With HSEsol, we obtain for the Pt_Rh⁰ defect in tetragonal Sc2Rh4Pt2B in #139 (36-atom supercell) an average DOS within approximately ±0.4 eV of the Fermi level of 0.510 states/eV per atom.
With r2SCAN, we obtain for the Nb_Rh⁰ defect in tetragonal NbRhCo2 in #123 (32-atom supercell) an average DOS within approximately ±0.4 eV of the Fermi level of 0.799 states/eV per atom.
With HSE06+D3(BJ), we obtain for the Sn_Pt defect in 1T-platinum diselenide in #164 (1 of 9 replaced) an average DOS within approximately ±0.4 eV of the Fermi level of 0.035 states/eV per atom.
With r2SCAN, we obtain for cubic V3Ru in #225 an average DOS within approximately ±0.4 eV of the Fermi level of 0.661 states/eV per atom.
With HSE12s, we obtain for a neutral Ar interstitial in Y6P5As in C2/m (36-atom cell) an average DOS within approximately ±0.4 eV of the Fermi level of 0.053 states/eV per atom.
Calculations on monoclinic Ge3Si7C2 in #8 with r2SCAN yield an average DOS within approximately ±0.4 eV of the Fermi level of 0.051 states/eV per atom.
Calculations on rhombohedral Sn4Bi2P in #166 with r2SCAN yield an average DOS within approximately ±0.4 eV of the Fermi level of 0.386 states/eV per atom.
Calculations on tetragonal Ta3Te2 in #139 with rev-vdW-DF2 yield an average DOS within approximately ±0.4 eV of the Fermi level of 0.556 states/eV per atom.
With TPSS, we obtain for TiAl3N4 in I4/mmm an average DOS within approximately ±0.4 eV of the Fermi level of 0.268 states/eV per atom.
Calculations on the V_Hf⁰ defect (site 3 of 4) in monoclinic Hf4Zr4C7N in #8 (48-atom supercell) with r2SCAN yield an average DOS within approximately ±0.4 eV of the Fermi level of 0.266 states/eV per atom.
Calculations on the V_Ru⁰ defect (site 2 of 5) in monoclinic CrRu5 in #8 (36-atom supercell) with r2SCAN yield an average DOS within approximately ±0.4 eV of the Fermi level of 0.915 states/eV per atom.
Calculations on Pt substituting for Pd (site 4 of 4) in Sc2Pd9Te in P4/mmm (5.56% Pt) with HSE06 (remark: doubtful) yield an average DOS within approximately ±0.4 eV of the Fermi level of 0.352 states/eV per atom.